Task: estimate the r2SCAN+rVV10 result for Tl$_2$MnCr$_2$Te$_6$ [C2/m].
Answer: net magnetization 0.84 μ_B/atom

Task: estimate the r2SCAN meta-GGA result for Hf$_4$Ni$_7$Ge$_6$ [Im$\bar{3}$m].
Answer: net magnetization 0.17 μ_B/atom